DFT results

| formula | theory | remark | result |
|---|---|---|---|
| Sn(100) [I41/amd]/CaSc2O4(100) [Pnma] Schottky contact | r2SCAN+rVV10 with HSE06 band edges | this method failed a lab check: a barrier's change between two metals on one substrate | electron barrier height 2.29 eV; hole barrier height 2.90 eV |
| TiGe2(010) [Fddd]/SnNb2O6(001) [C2/c] | r2SCAN+rVV10 | this method failed a lab check: work of separation | work of separation W_sep 1.05 J/m^2 |
| Hf5Sn3/SiGe(100) Schottky junction | r2SCAN with HSE06 band edges | this method failed its lab check | electron barrier height 0.56 eV; hole barrier height 0.47 eV |
| MgCu2(111) [Fd-3m]/HfS2(0001) [P-3m1] | r2SCAN+rVV10 | - | shortest distance across the interface 2.28 angstrom; interfacial dipole -0.60 eV |
| largely disordered AlCu/a-Al2O3 stack, with 2 interfacial O atoms per nm² | r2SCAN | a learned potential made the glass | vacuum work function of the separated metal slab 4.814 eV; rigid work of separation 3.045 J/m^2 |
| PtF4(010) [Fdd2]/ZrO2(110) [P21/c] | r2SCAN+rVV10 with HSE06 band edges | - | barrier height for holes going from PtF4 to ZrO2 -1.04 eV; barrier height for electrons going from ZrO2 to PtF4 -2.94 eV |
| W2C(010) [Pbcn]/ZrO2(110) [Pca21] | r2SCAN+rVV10 | - | shortest distance across the interface 2.02 angstrom; interfacial dipole 1.95 eV |
| R-3m PtCoO2(0001) on Pnma ScAlO3(100) | r2SCAN+rVV10 with HSE06 band edges | this method failed a lab check: a barrier's change between two metals on one substrate | electron barrier height 3.31 eV; hole barrier height 3.23 eV |